Cd3SnTe4 in I-42m, No. 121, point defect Cd_Sn⁰, 32-atom cell, from the pure elements by HSE06 (remark: doubtful: it includes the strain energy of another functional's geometry) → E_f -1.4 eV
Cs2MgI4 in I4/mmm, No. 139, (1 0 0) slab, 5.8 Å film by HSE06 → average nearest-neighbor distance ⟨dNN⟩ 3.118 Å, vertical distance between the film's topmost and bottommost nuclei 4.396 Å, minimum atomic pair distance r_min 2.794 Å
chalcopyrite copper indium sulfide, point defect Ti_Cu, 25% Ti by HSE06 (remark: doubtful: the moment doesn't fit the electron count, so bands are partly filled on this k-mesh) → calculated widest gap in the density of states around EF 0.307 eV, calculated HOMO-LUMO energy gap ΔEHL 0.000 eV, total spin moment per cell 2 Bohr magnetons, maximum site-projected spin moment 1.526 Bohr magnetons [measured: undoped CuInS2 (chalcopyrite, I-42d): band gap = 1.53 eV (300 K)]
YRuZn2 in I4/mmm, No. 139, (1 0 0) slab, 6.0 Å film by HSE06 → N(E) within ~0.2 eV of EF 0.652 states/eV per atom
HfIrAl5 in P4/mmm, No. 123, point defect Nb_Hf, 1 in 4 by LDA → N(E) within ~0.4 eV of EF 0.381 states/eV per atom
zinc cyanamide in R-3m, No. 166, point defect C_N⁰, 32-atom cell, from the pure elements by SevenNet-0 (machine-learned potential) → E_f 2.4 eV
Sc3Rh4Zn in R-3m, No. 166 by HSE06 → calculated E_gap 0.0 eV
CoPS in Pmn21, (010) surface, 4.4 Å film by PET-OMat-S (machine-learned potential) → surface energy 1.3 J/m²